compound  symmetry  functional  remark  top zone-centre optical mode [cm-1]
BaHfGeCl  R3m  PET-MAD-S 1.6 (machine-learned potential)  without LO-TO splitting  193